GdYN2 (space group R-3m)
functional: r²SCAN
shear modulus: 121 GPa
Young's modulus: 292 GPa

TiGe2O6 (space group P42/mnm), temperature: 300, grain: 20
functional: r²SCAN
lattice thermal conductivity in its best direction at 300 K by the Boltzmann equation in r2SCAN: 20.27 W/(m K)
mean lattice thermal conductivity with one isotope of each element at 300 K by the Boltzmann equation in r2SCAN: 17.79 W/(m K)
share of the heat-carrying phonons' scattering that is by four-phonon collisions at 300 K by the Boltzmann equation in r2SCAN: 4.2 %
free path beyond which half of the heat is carried at 300 K by the Boltzmann equation in r2SCAN: 47.1 nm
lattice thermal conductivity along a at 300 K by the Boltzmann equation in r2SCAN: 15.92 W/(m K)
lattice thermal conductivity along b at 300 K by the Boltzmann equation in r2SCAN: 15.92 W/(m K)

cubic Laves phase PrOs₂, (111) surface
functional: r²SCAN
surface energy: 1.5 J/m2

Li₄H₂Te₃ (space group P3̄m1)
functional: r2SCAN+D4 with the gap of HSE06, with independent particles
film's extinction coefficient k at 193 nm: 1.65
film's refractive index n at 193 nm: 2.30

YTh2As2Se (space group Immm)
functional: r2SCAN+rVV10
volume: 26 Å³/atom

MoRe₂N (space group P6̄m2)
functional: r²SCAN
net magnetic moment: 0.0 μB/atom

NaBi3 (space group Pm-3m)
functional: r2SCAN+rVV10
net magnetic moment: 0.0 μB/atom

mercury sulfide (HgS) (space group C2/c), temperature: 600, bands: hse06, carriers: electrons, doping: 19
functional: perturbation theory (r2SCAN)
electronic permittivity, as AMSET was given it: 6.7